Calculations on TiZn3O5 (Pc) with r²SCAN yield a formation energy from the elements of -2.18 eV atom⁻¹.
With r²SCAN+rVV10, we obtain for RhAl2Se5 (Pbam) a calculated energy band gap of 0.15 eV.
With r²SCAN+rVV10, we obtain for AuAs2P (I-42d) a magnetic moment of 0.00 μ_B/atom.
With r²SCAN, we obtain for Sn2Sr5Ge (I4/mmm) a V/N of 39.3 Å^3/atom.
With r²SCAN, we obtain for Fe4Mo4GeSi3 (Pmn21) a largest atom-resolved magnetic moment of 2.52 Bohr magnetons, a magnetization of 0.00 T, an abs(P(EF)) of 0.00 % and an E(lowest non-FM order) − E(FM) of -23 meV per magnetic atom.
Calculations on Mg3BaO4 (P63/mmc) with r²SCAN yield a V/N of 11.7 Å^3/atom.
Calculations on RuAu2O3 (Pm) with r²SCAN yield a V/N of 14.4 Å^3/atom.
With r²SCAN, we obtain for Sn4Sc3B (P-1) (remark: the magnetic order is undecided) a largest atom-resolved magnetic moment of 0.14 Bohr magnetons, a magnetization of 0.01 T and an abs(P(EF)) of 1 %.
Calculations on Pt35Pd4Mg (I4/m) with r²SCAN yield a crystallographic density Dx of 19.85 g/cm³, a formation energy with respect to competing phases of 0 meV atom⁻¹, an atomisation energy per atom of 5.51 eV atom⁻¹ and a density of states at the Fermi level of 1.60 per eV per atom.
Calculations on Pd3SnO5 (Cmmm) (no spin) with r²SCAN+rVV10 yield a crystallographic density Dx of 7.65 g/cm³, an atomisation energy per atom of 4.44 eV atom⁻¹ and a density of states at the Fermi level of 0.12 per eV per atom.
Calculations on BaYO4B (P-6m2) with r²SCAN yield a calculated minimum direct band gap of 4.59 eV.
With r²SCAN+U, we obtain for Fe2OF4 (Amm2) a magnetic moment of 0.00 μ_B/atom.
Calculations on MnZnO2 (I-42m) with r²SCAN+U yield a shear modulus μ of 32 GPa and a Young's modulus of 88 GPa.
Calculations on a (010) slab of Pa2BiS6 (P-1) with r²SCAN+rVV10 yield a surface formation energy of 0.59 J/m2.
With r²SCAN, we obtain for Pd4Ni3Mg (P4/mmm) (remark: the magnetic order is undecided) an E(lowest non-FM order) − E(FM) of 0.0 meV per magnetic atom.
Calculations on CuRbGe2Te3 (P63/m) with r²SCAN+rVV10 yield a magnetic moment of 0.00 μ_B/atom.
Calculations on Mo2La2O9 (P1) with r²SCAN yield a magnetic moment of 0.00 μ_B/atom.
With r²SCAN, we obtain for GaCuTi6 (I4/mmm) a crystallographic density Dx of 5.44 g/cm³, a formation energy with respect to competing phases of 17 meV atom⁻¹, an atomisation energy per atom of 4.55 eV atom⁻¹ and a density of states at the Fermi level of 0.68 per eV per atom.
Calculations on Tc4AuCu2CaO12 (Immm) with r²SCAN+U yield a crystallographic density Dx of 7.25 g/cm³ and a formation energy with respect to competing phases of 100 meV atom⁻¹.
With r²SCAN+U, we obtain for TiNiSiO5 (Pnnm) a crystallographic density Dx of 3.69 g/cm³ and a formation energy with respect to competing phases of 29 meV atom⁻¹.
With r²SCAN+rVV10, we obtain for Ga2Fe2Te5 (Pmmn) a crystallographic density Dx of 5.72 g/cm³, a formation energy with respect to competing phases of 114 meV atom⁻¹, an atomisation energy per atom of 3.30 eV atom⁻¹ and a density of states at the Fermi level of 0.22 per eV per atom.
With r²SCAN, we obtain for Li5CoO4 (P2/c) a formation energy from the elements of -1.80 eV atom⁻¹.
With r²SCAN+U, we obtain for Ru2FeCuO6 (C2/m) a V/N of 11.0 Å^3/atom.
Calculations on Sc4C2SBrCl (P63mc) with r²SCAN yield a V/N of 18.3 Å^3/atom.